First-principles data

Q: What does DFT-r2SCAN give for CaPd2In2 in P21/m?
A: The modulus of elasticity in shear is 27.0 GPa, the Young's modulus is 72.4 GPa, the Poisson's coefficient ν is 0.34, the density is 7.39 g cm⁻³, the bulk modulus is 73.7 GPa and the universal anisotropy index A^U is 0.69.